Computed values

| Formula | System | Method | Remark | net energy change ΔE from infinitely separated reactants to the lowest-energy product structure found for the same dissociation (whether or not bonded as in the equation) [eV] |
|---|---|---|---|---|
| bare amorphous HfO2 surface | etch step *HfBr + HBr(g) → *HfBr-Br + H (on 1 O) (HBr splitting its H-Br bond; once the site has reacted with 1 HBr), 1.19 nm² surface cell | rev-vdW-DF2//r2SCAN+rVV10 | not checked against measurements; one patch of a glass that a learned potential made; other bonds change too | -0.38 |
| clean (10-10) surface of GaN | etch step Cl2(g) → Cl (on 1 Ga and 1 N) + Cl (on 1 Ga) (Cl2 breaking its Cl-Cl bond), 0.99 nm² surface cell | r2SCAN+rVV10 | not checked against measurements | -3.25 |